First-principles data

Compound  Symmetry  System  Theory  Remark  Result
CoSi (cobalt monosilicide)  P2_13, cubic  freestanding [110]-oriented nanowire, 1.35 nm in diameter,, 84 atoms per unit cell, composition Co42Si42  PBEsol on rescaled r2SCAN geometries  -  maximum magnetic moment per atomic site 1.12 Bohr magnetons; min. on-site moment μ_min (negative if antiparallel to μ_max) -0.44 Bohr magnetons; signed sum of atomic magnetic moments in the 84-atom cell 6.19 Bohr magnetons
interstitial O near the interface of amorphous HfO2 on amorphous Al2O3  -  1.9 Å into the amorphous Al2O3 from interface 1, bonded to 1 Al + 2 Hf at charge +2, bonded to 2 Al + 1 Hf at charge -2  DFT (r2SCAN)  one site in one model; the defect moves or rebonds away from this site; not converged with the cell's size; its depth differs with its charge; the same calculation in HSE06 missed its lab check  defect effective U parameter centered on charge state -1 -0.84 eV
a single Mn adatom on bare TiC(100)  -  -  rev-vdW-DF2  the same calculation in r2SCAN+rVV10 missed its lab check on metal adatoms; functionals disagree on its spin  adatom adsorption energy, E_ads = E(slab+atom) − E(slab) − E(atom) -2.134 eV
amorphous indium gallium zinc oxide with an atomic ratio of In:Ga:Zn = 1:2:1  -  In atom (bonded to 5 O at 2.10 to 2.21 Å), defect-free, melt-quenched sample 8  DFT (r2SCAN)  such values missed their lab check, which had only other elements; a learned potential made the glass  ¹¹⁵In quadrupolar coupling constant C_Q 239 MHz; η_Q 0.26